Calculations on Au2ScRuO6 [P2/m] with r2SCAN yield a magnetic moment of 0.0 μB per atom. Calculations on MgTi2CN2 [P-3m1] with r2SCAN yield an incompressibility of 231 GPa. With r2SCAN, we obtain for zinc gallium nitride (Zn3GaN3) [C2/c, No. 15] a formation energy of -0.2 eV atom⁻¹. Measurements on CuAsS (lautite, Pna21) find a density of 4.878 g/cm³ (from X-ray cell). Calculations on lautite (CuAsS) with r2SCAN yield a mass per unit volume of 4.90 g/cm³, a signed distance to the hull of all other phases (positive above) of -12 meV/atom, a cohesive energy (E_coh) of 3.48 eV atom⁻¹ and a Fermi-level density of states of 0.02 per eV per atom.